First-principles data

Compound  Symmetry  System  Functional  Remark  Energy per atom referenced to the R3 atomic arrangement [meV per atom]
Al3GaO6  R32  -  GGA-PBE  doubtful: it includes the strain energy of another functional's geometry  1.839
ScIn3O6  R32, no. 155  R32 configuration, 50% heteroatomic pairs  WC  doubtful: it includes the strain energy of another functional's geometry  1.136
InGa3O6  R-3, no. 148  R-3 configuration, 12% heteroatomic pairs  SevenNet-l3i5 (machine-learned potential)  -  2.546
Ga3ScO6  R32, no. 155  -  r²SCAN+D3(BJ)  -  9.767